DFT results

the gas-phase dissociative electron attachment e⁻ + AlCl3(NHMe2) → AlCl2(NHMe2)⁻ + Cl by PBE0-D3(BJ)//ωB97X-D3(BJ) (remark: not checked against measurements) => thermochemical threshold energy at 0 K 4.03 eV